First-principles data

1. interstitial H near the a-Al2O3/a-SiO2 interface, host a-SiO2, depth from interface 2: 0.3 Å, bonded neighbors: 1 O at q = +1, 1 Al at q = -1: hybrid DFT (HSE06) (remark: one site in one model; this method missed its lab check) +1/-1 CTL referenced to the VBM of amorphous Al2O3 3.92 eV, energy from the +1/-1 transition level up to the amorphous Al2O3 CBM 1.52 eV, +1/-1 CTL referenced to the VBM of amorphous SiO2 4.40 eV, energy from the +1/-1 transition level up to the amorphous SiO2 CBM 3.07 eV